We ran r2SCAN+rVV10//rev-vdW-DF2 on the splitting of surface-bound NH3 into surface-bound NH2 and one H adatom on Mo(110) with C6H5C2H5 preadsorbed at an areal density of 1.1 nm⁻² (1.75 nm² cell, PhEt: ethylbenzene) (remark: the same calculation in rev-vdW-DF2 missed its lab check on clean surfaces' barriers) and found that its transition-state energy relative to the adsorbed reactant is 0.77 eV and its transition-state energy relative to the separately adsorbed products is 1.74 eV.
When the reaction Ru(chd)(CO)3* → Ru(CO)3* + chd* on Ru(0001) precovered with 10.1 H per nm² (1.59 nm² cell, chd: 1,3-cyclohexadiene) is calculated with optB88-vdW//rev-vdW-DF2 (remark: the same calculation in rev-vdW-DF2 missed its lab check on clean surfaces' barriers; the barrier may be too high, as the path starts above the reactants' lowest state; the search may have missed a lower arrangement of the layer; only an estimate, as no saddle converged), the transition-state energy relative to the adsorbed reactant is 1.48 eV and the transition-state energy relative to the gas-phase reactant is -1.37 eV.